Computed values

Compound & Symmetry & System & Theory & Remark & Result \\
\hline
monoclinic IGZO & P2/m, monoclinic & Tc dopant on a Ga site, Ga and Zn ordered in rows, charge +2, spin 1, about Cs symmetry, nucleus: O with 1 Tc at 1.78 Å and 2 Zn at 2.09 Å, 1.78 Å from the atom with the most spin & r2SCAN on HSE06 geometries & in a test radical the isotropic part was over 25% off the all-electron value & isotropic hyperfine parameter a for ¹⁷O -7.49 MHz; ¹⁷O axial hyperfine parameter b with A∥ = a + 2b -11.4 MHz \\
anatase titanium dioxide & - & C in an interstitial position & HSE06 & a lower state may be missing; not converged with the cell's size; the host's gap is unsure; this method missed its lab check & (4+/3+) CTL above the VBM 3.59 eV; (4+/3+) CTL below the CBM 0.10 eV \\
hexagonal zinc oxide & P6_3mc, hexagonal & sodium on a zinc site at an I2-type (0001) stacking fault, charge -1 & HSE06 on r2SCAN geometries & not checked against measurements & dopant segregation energy at the site closest to the fault plane, taken from the side of the polar fault with the lower dopant energy, negative values meaning segregation is favored 0.059 eV; dopant segregation energy at the most favorable site near the fault, taken from the side of the polar fault with the lower dopant energy, negative values meaning segregation is favored 0.007 eV \\
bare bixbyite In2O3(111) & - & reaction InCl3* + en(g) → InCl3(en)* (en = ethylenediamine) at a top In atom (originally bonded to 5 O), 1.78 nm² cell & r2SCAN+rVV10 & not checked against measurements; a state may be metastable; the last uptake includes an O atom's return to its site & ligand-uptake reaction energy -2.30 eV \\
threefold-coordinated Ga atom with one dangling bond and three N neighbours, near the interface between Si3N4 and the polar faces of GaN & - & 0.6 Å into the GaN from interface 1, the Ga face, (0001), of GaN against Si3N4, total charge 0, reaction: Ga-H + HF → Ga-F + H2 & r2SCAN+rVV10 & one path at one site in one model; not checked against measurements & reactant-state energy measured from the neutral passivated site and a gas-phase HF molecule at infinite separation 1.38 eV; energy of the final state with respect to the neutral passivated site alone and a free HF molecule 0.50 eV; E(separated products) − E(separated reactants) -1.53 eV \\
O interstitial in amorphous In-Zn-O (In:Zn = 1:1) & - & at a site where it rests at charge 0 as a peroxide ion, with O bonded to Zn at 1.98 Å, Zn at 2.10 Å, In at 2.62 Å, and O bonded to Zn at 2.03 Å, In at 2.11 Å, Fermi level at the conduction band minimum, against ½O2 & HSE06 & a learned potential made the glass; not checked against measurements, and a related check on crystals missed; a single hole may be bound too weakly; one site in one model & defect formation energy, q = -1 1.00 eV \\
amorphous In-Ga-Zn oxide (In:Ga:Zn = 2:3:1) & - & O atom (neighbours Zn at 2.00 Å (which has 4 O), In at 2.19 Å (6 O), In at 2.23 Å (4 O), In at 2.25 Å (6 O); 3.45 Å from the defect) at an O vacancy (charge +1; the missing O was bonded to 1 In, 1 Ga and 1 Zn; nearest metals In at 1.9 Å, Zn at 2.3 Å, Ga at 2.6 Å, In at 3.0 Å and In at 3.2 Å) & HSE06 on r2SCAN geometries & a learned potential made the glass; this form is never the stable one in HSE06 & spin-up minus spin-down s-electron count in the atomic PAW sphere 0.006 electrons; p-projected spin density integrated over the atomic PAW sphere 0.040 electrons \\
4H-silicon carbide & - & C-O pair (C_Si–O_C), 4H polytype, charge +2, on the Si site with 4 C at 1.88 to 1.89 Å and the C site with 4 Si at 1.88 to 1.90 Å, atom: C with 3 C at 1.52 to 1.53 Å, part of the defect & r2SCAN ΔSCF & such values missed their lab check & initial-state contribution to the C 1s core-level shift relative to the average over C sites in the perfect crystal 4.63 eV \\
clean Cu(111) & - & ordered monolayer of the phosphonic acid C12H27O3P (R-PO(OH)2 → RPO3H* + ½ H2, R = dodecyl) & r2SCAN+rVV10 on rev-vdW-DF2 geometries & this kind of calculation missed its lab check & most stable coverage by energy per molecule (among 3.64, 4.55 and 5.21) 3.64 molecules/nm² \\
an isolated pair of neutral Co and Lu atoms & - & lowest electronic state found & scalar-relativistic r2SCAN & - & HOMO eigenvalue at an interatomic distance of 0.7 Å -2.85 eV; HOMO eigenvalue at an interatomic distance of 0.8 Å -3.13 eV; HOMO eigenvalue at an interatomic distance of 0.9 Å -3.24 eV; HOMO eigenvalue at an interatomic distance of 1 Å -3.30 eV; HOMO eigenvalue at an interatomic distance of 1.1 Å -3.37 eV; HOMO eigenvalue at an interatomic distance of 1.2 Å -3.45 eV \\
gas-phase dissociative electron attachment e⁻ + AlBr3(SMe2) → AlBr3⁻ + Me2S & - & - & ωB97M-V//ωB97X-D3(BJ) & not checked against measurements & thermochemical threshold at 0 K -0.20 eV \\
splitting of an adsorbed CCCC molecule into 2 C2 adspecies on Ru(0001) & - & - & harmonic transition-state theory on r2SCAN+rVV10//rev-vdW-DF2 & the same calculation in rev-vdW-DF2 missed its lab check on barriers; the barrier may be too low, as DFT didn't follow the whole path & log10(kf/s⁻¹) at 200 °C 0.0; log10(kf/s⁻¹) at 300 °C 2.2; log10(kf/s⁻¹) at 400 °C 3.8; log10 of the reverse reaction rate per site in s⁻¹ at unit coverages and 300 °C -0.8 \\
polar orthorhombic (Pca21) HfO2 with Zr on 25% of the cation sites, with the dopants filling adjacent cation planes in turn, normal to the polar phase's b axis & - & stress-free, Hf24Zr8O64 cell, uniform polarization reversal through the tetragonal structure & HSE06 on r2SCAN+rVV10 geometries & - & calculated bandgap (at the transition state) 6.20 eV \\
β-Si3N4 & P63/m & C on Si's site next to C on Si's site, charge -1, spin 1/2, about C1 symmetry, nucleus: Si with 4 N at 1.72 to 1.76 Å, 2.77 Å from the atom with the most spin & PBEsol on HSE06 geometries & this charge is never the stable one & N↑ − N↓ in the atom's Voronoi cell 0.018 electrons \\
gaseous AlF2(CH3) & - & - & ωB97M-V//r2SCAN+rVV10 & only r2SCAN+rVV10 has a lab check's verdict & ΔE_dim per dimer, negative when the dimer is bound -2.03 eV \\
one Rh adatom on free-standing monolayer 1T-PtSe2 with one Pt vacancy & - & - & HSE06+rVV10 on r2SCAN+rVV10 geometries & the same calculation in r2SCAN+rVV10 missed its lab check; may not be converged & saddle-point energy for passing through, measured from the free-atom limit -3.01 eV; ΔETS for passing through the sheet (ref. adatom on pristine sheet) -0.52 eV \\
hexagonal Sn6Nb6Y & P6/mmm, hexagonal & r2SCAN structure & r2SCAN + SOC & - & ρλ along the a axis at constant λ 46.0 ×10⁻¹⁶ Ω m²; c-axis ρ₀λ figure of merit in the constant-mean-free-path approximation 68.4 ×10⁻¹⁶ Ω m²; ρλ (constant λ, from direction-averaged σ) 51.6 ×10⁻¹⁶ Ω m² \\
a 4-atom In cluster on bare AlN(10-10) & - & lowest flat-lying form & r2SCAN+rVV10 & - & d_min(In-In) in the cluster 3.00 Å; shortest distance to a surface N atom 2.29 Å; total Bader charge of the cluster 0.34 e; net spin magnetization of the cluster by Hirshfeld partitioning 0.0 μ_B; E_adh, frozen free-cluster reference (positive = bound) 5.83 eV \\
amorphous Ga2O3 & - & Ga atom (bonded to 4 O; 3.64 Å from the defect) at an O vacancy holding two H (charge 0; as two H on metals; the missing O was bonded to 4 Ga; nearest metals Ga at 1.8 Å, Ga at 2.1 Å, Ga at 2.2 Å, Ga at 2.3 Å and Ga at 3.2 Å) & HSE06 on r2SCAN geometries & such values missed their lab check; a learned potential made the glass & C_Q(⁷¹Ga) -19.0 MHz \\
a-SiO2 (4.1 OH/nm²) & - & reaction Mo(CO)6 → Mo(CO)5* + CO at a full inhibitor layer of bis(dimethylamino)dimethylsilane (bound by SiMe2(NMe2)2 + H* → SiC4H12N* + C2H7N; 2.1 per nm²), less one molecule per cell,, 1.45 nm² cell, gas at 10 Pa & transition-state theory on ωB97M-V//r2SCAN+rVV10 & not checked against measurements; one patch of a glass that a learned potential made; the reference layer relaxed to a lower form; the slab has a lower form; with estimated vibrations & log10 of the site-normalized net reaction rate in s⁻¹ at 150 °C, with competing channels neglected -8.2; log10 of the site-normalized net reaction rate in s⁻¹ at 250 °C, with competing channels neglected -6.6; log10 of the site-normalized net reaction rate in s⁻¹ at 350 °C, with competing channels neglected -5.5 \\
the reaction cyclo[CH2CH2CH2CH2CH]* → cyclo[CH2CH2CH2CHCH]* + H* on Sc/Si-terminated ScSi(010) (axes c < a < b) & - & - & RPBE//rev-vdW-DF2 & not checked against measurements; the program warned about an electronic state & reaction energy relative to isolated adsorbed species, without coadsorbate interactions 0.41 eV \\
H interstitial in 1:2:1 (In:Ga:Zn) amorphous In-Ga-Zn oxide & - & mean over sites & HSE06 (relaxed in HSE06) + transition-state theory with r2SCAN prefactors & a learned potential made the glass; not checked against measurements; in r2SCAN it would probably ionise first at some sites & log₁₀ Γ (Γ in s⁻¹), minimum-barrier H hop between metal sites, charge -1, T = 100 °C 1.6; log₁₀ Γ (Γ in s⁻¹), minimum-barrier H hop between metal sites, charge -1, T = 250 °C 4.9; log₁₀ Γ (Γ in s⁻¹), minimum-barrier H hop between metal sites, charge -1, T = 400 °C 6.7 \\
diamond cubic silicon & - & F-O pair (F_i–O_i), charge 0, spin 1/2, about Cs symmetry & r2SCAN on HSE06 geometries & this charge is never the stable one & total net spin on fluorine atoms 0.03 electrons; total net spin on oxygen atoms 0.01 electrons; total net spin on silicon atoms 0.96 electrons \\
aqueous NbO(OH)2-ONbO(OH)2 + HCl reaction (Nb–O cleavage, Nb2O5 cluster model) & - & 3 further explicit waters, etchant at 1 mol/L, its parts already together, a path on which the metal first binds the new group & r2SCAN-D4/SMD//B3LYP-D4 & this method missed its lab check; the metal has fewer neighbors than in many solids, so may react far more easily than its film; the metal may hold too few waters; ωB97M-V's barriers on metals are below measured ones; forms with a further bridge, which can be much lower, were left out & Gibbs free energy of activation ΔG‡ at 25 °C for the greatest climb from the reactants or any previously reached minimum 51.5 kJ/mol; log10 of the per-bond transition state theory rate in s⁻¹ at 25 °C with 1 M preformed etchant complex 3.8 \\